Calculated properties

r2SCAN ΔSCF on r2SCAN+rVV10 geometries predicts that a surface Al atom (bonded to 3 O, and to Cl of the adsorbate; 0.3 Å above the adsorbate-free surface's top heavy atom) beside reacted SiMeCl3 (split into CH3Cl2Si (on Al and O) and Cl (on Al)) on bare α-Al2O3 (0001) substrate (surface concentration Γ = 0.73 nm⁻²) (remark: its lab check passed, but had no case like this; other products may be lower) has an aluminum 2p3/2 core-electron binding energy shift (ΔCEBE) from the same level in the substrate of 0.17 eV, an initial-state component of the Al 2p3/2 binding energy shift with respect to the substrate line of -0.13 eV and a screening component of the substrate-referenced aluminum 2p3/2 binding-energy shift of 0.30 eV.